Simulation summary

Compound & Space group & System & Functional & Result \\
\hline
tetragonal FeRu₃Al₄ & P4/mmm & - & DFT-r2SCAN & lowest optical phonon frequency at Γ (imaginary shown as negative) 65.01 cm-1 \\
tellurobismuthite (Bi₂Te₃) & - & +3% uniaxial strain along [11-20] & rVV10 & lowest optical phonon frequency at Γ (imaginary shown as negative) 37.49 cm-1 \\
rhombohedral Al₅P₃As₂ & R3m & - & DFT-r2SCAN & lowest optical phonon frequency at Γ (imaginary shown as negative) 60.07 cm-1; orientation-averaged phonon thermal conductivity at 300 K 52.94 W/m-K; phonon thermal conductivity perpendicular to the c-axis at 300 K 63.34 W/m-K; average lattice thermal conductivity of the isotopically pure crystal at 300 K 52.94 W/m-K \\
CaZn3O4 & R-3m & - & MACE-MPA-0+D3(BJ) (machine-learned potential) & lowest optical phonon frequency at Γ (imaginary shown as negative) 88.41 cm-1 \\
beta-MoGe₂ & - & +1.6% uniaxial strain along [001] & DFT-PBEsol & lowest optical phonon frequency at Γ (imaginary shown as negative) 190.7 cm-1 \\
tetragonal RuO₄ & I4̄2m & - & rVV10 & lowest optical phonon frequency at Γ (imaginary shown as negative) 92.82 cm-1 \\
tetragonal Ca₄Zn & I4/mmm & - & DFT-HSE06 & lowest optical phonon frequency at Γ (imaginary shown as negative) 69.97 cm-1 \\
CdCN2 & R-3m & +4.5% shear strain between [0001] and [11-20] & DFT-HSE06 & lowest optical phonon frequency at Γ (imaginary shown as negative) 172.9 cm-1 \\
SrZn2In & F-43m & on the lattice of SrMg2In & DFT (LDA) & lowest optical phonon frequency at Γ (imaginary shown as negative) 27.48 cm-1 \\
Sc2RuPt & P4/mmm & +3% biaxial strain in the (100) plane, other dimensions held & PET-OMAD-S (machine-learned potential) & lowest optical phonon frequency at Γ (imaginary shown as negative) 107.0 cm-1 \\
hexagonal Hf₂Nb₂Al₃ & P6/mmm & - & HISS & lowest optical phonon frequency at Γ (imaginary shown as negative) 94.83 cm-1 \\
cubic Al₃BN₄ & P4̄3m & +1% biaxial strain in the (110) plane & r²SCAN+D4 & lowest optical phonon frequency at Γ (imaginary shown as negative) 348.8 cm-1; one-third of the trace of the high-frequency dielectric tensor 4.503; directionally averaged long-wavelength refractive index 2.122 \\
Sc2Se3 & Pnma & +4.5% biaxial strain in the (001) plane, other dimensions held & SevenNet-0 (machine-learned potential) & lowest optical phonon frequency at Γ (imaginary shown as negative) 20.78 cm-1 \\
SnZrCl6 & R-3 & -0.8% uniaxial strain along [0001] & SOGGA & lowest optical phonon frequency at Γ (imaginary shown as negative) 51.00 cm-1 \\
monoclinic BaSrBiTaO₆ & Cm & - & DFT-r2SCAN & lowest optical phonon frequency at Γ (imaginary shown as negative) -29.47 cm-1 \\
RhIn2 & Cmc21 & -3% uniaxial strain along [001] & DFT-HSE06 & lowest optical phonon frequency at Γ (imaginary shown as negative) 31.33 cm-1 \\
orthorhombic Ti₃NbC₂N₂ & Pmm2 & - & PET-OMat-S (machine-learned potential) & lowest optical phonon frequency at Γ (imaginary shown as negative) 34.79 cm-1 \\
triclinic Mg₅ZnS₂Se₂Te₂ & P1 & - & DFT-PBEsol & lowest optical phonon frequency at Γ (imaginary shown as negative) 46.44 cm-1 \\
BaCu2Al & R-3m & - & DFT-PBEsol & lowest optical phonon frequency at Γ (imaginary shown as negative) 56.67 cm-1 \\
monoclinic RbO₂F₂ & C2/m & - & DFT-PBEsol & lowest optical phonon frequency at Γ (imaginary shown as negative) -36.54 cm-1 \\
tetragonal CsCuC₂ & P4₂/mmc & -0.75% uniaxial strain along [110] & DFT-r2SCAN & lowest optical phonon frequency at Γ (imaginary shown as negative) 29.34 cm-1; one-third of the trace of the high-frequency dielectric tensor 3.525; directionally averaged long-wavelength refractive index 1.877 \\
cubic YNi₄Cu & F4̄3m & - & DFT-HSE06 & lowest optical phonon frequency at Γ (imaginary shown as negative) 114.3 cm-1 \\
wurtzite MgTe & P6₃mc & -3% uniaxial strain along [11-20] & DFT-r2SCAN & lowest optical phonon frequency at Γ (imaginary shown as negative) 39.41 cm-1; one-third of the trace of the high-frequency dielectric tensor 4.968; directionally averaged long-wavelength refractive index 2.229 \\
cubic TaNiGa & F4̄3m & -2% biaxial strain in the (001) plane & optB88-vdW & lowest optical phonon frequency at Γ (imaginary shown as negative) 184.8 cm-1 \\